Simulation summary

formula, case, method, remark, "EB(Hf 4f7/2) (adsorbate-free surface E_vac = 0, calibrated to one experimental line) [eV]"
surface-hydroxylated m-HfO2(-111) (2.3 OH_t and 2.3 OH_br per nm²), "surface Hf atom (bonded to 6 O, and to Cl of the adsorbate; 1.8 Å below the adsorbate-free surface's top heavy atom; one of 3 alike) beside the adsorbed product of the step O-H* + MoCl5 → O-MoCl4* + HCl, at a coverage of 0.76/nm²", PBEsol ΔSCF on r²SCAN+rVV10 geometries, "its lab check passed, but had no case like this; its calibration, in a metal, may not carry over; the product may have lower forms; less sure for a transition metal in a compound", 21.18